PdGa in P213, (100) surface by RPBE -> S adsorption energy (RPBE) -0.39 eV